{"formula": "slab model of the monoclinic ZrO2 (001) surface (P21/c, free-standing, 6 cation layers)", "case": "uncapped, biaxial strain: +1.5%", "xc": "r2SCAN+rVV10", "remark": "not checked against measurements", "effective coordination number in cation layer 1 (counted from the surface, mean of both faces)": 4.8, "effective coordination number in cation layer 2 (counted from the surface, mean of both faces)": 6.2, "effective coordination number in cation layer 3 (counted from the surface, mean of both faces)": 6.5}